Simulation summary

[PET-MAD-S 1.6 (machine-learned potential)] rhombohedral AgCaZn₂ (R3m, no. 160): compression modulus = 42 GPa
[PBEsol] orthorhombic Al₂As₆Ga₃In (Pmm2, no. 25): average volume per atom = 23.6 A^3/atom
[GAM] tetragonal MoNi₂Pt (I4̄m2, no. 119): average volume per atom = 13.1 A^3/atom
[PBEsol] orthorhombic tin disulfide (Pbcn, no. 60): wavenumber of the lowest-lying optical phonon at the Brillouin zone centre (negative if imaginary) = 40.87 cm-1
[vdW-DF-cx] monoclinic GePdS₄ (P2/m, no. 10): wavenumber of the lowest-lying optical phonon at the Brillouin zone centre (negative if imaginary) = 118.6 cm-1
[r2SCAN] tetragonal CsNaO₄Os (I4̄, no. 82) (remark: doubtful: two programs disagree under PBEsol): effective mass of electrons = 4.31 m₀
[LDA] monoclinic titanium orthosilicate (P2/c, no. 13), same cell size and shape as SnSiO₄: computed minimum direct band gap = 2.320 eV
[PBEsol] Mg2BeHgZn2Te6 (C2): average volume per atom = 29.5 A^3/atom
[GFN1-xTB (tight binding)] SiC (P3m1): wavenumber of the lowest-lying optical phonon at the Brillouin zone centre (negative if imaginary) = 145.1 cm-1
[SevenNet-0 (machine-learned potential)] monoclinic NaO₂RbZn (C2/c, no. 15): compression modulus = 51 GPa
[TM] Mg2Be2SSe3 (P3m1): average volume per atom = 20.4 A^3/atom
[rVV10] VAsO5 (P4/nmm) (remark: doubtful: two programs disagree under rVV10): wavenumber of the lowest-lying optical phonon at the Brillouin zone centre (negative if imaginary) = -96.73 cm-1
[r2SCAN] tetragonal Mg₄SSe₂Te (P4̄m2, no. 115): static k value = 6.9
[vdW-DF3-opt2] trigonal InS₃Si (P3̄1m, no. 162): elastic stiffness c33 = 37.45 GPa, elastic stiffness c44 = 8.03 GPa, Hill-averaged Poisson ratio = 0.268
[LDA (VWN)] cubic Bi₃Li₁₂Sb (Pm3̄m, no. 221) (remark: doubtful: it includes the strain energy of another functional's geometry): excess enthalpy over a mechanical mixture of Fm3̄m Li₃Sb and Fm3̄m Li₃Bi = 0.346 meV/atom
[PBEsol] Mg2LuAg (F-43m): formation energy from the elements = -0.14 eV atom⁻¹